First-principles data

| compound | case | method | remark | min. Rh-Rh bond distance [Å] | maximum Rh–Rh bond length [Å] | surface–adsorbate Rh–Br bond length [Å] |
|---|---|---|---|---|---|---|
| adsorbate-free Rh(111) | surface Rh atom (bonded to 9 Rh, and to Br of the adsorbate; level with the adsorbate-free surface's top heavy atom; one of 6 alike) beside reacted Br2 (split into 2 × Br (on Rh)), surface concentration Γ = 1.01 nm⁻² | r²SCAN+rVV10 | other products may be lower | 2.66 | 2.74 | 2.53 |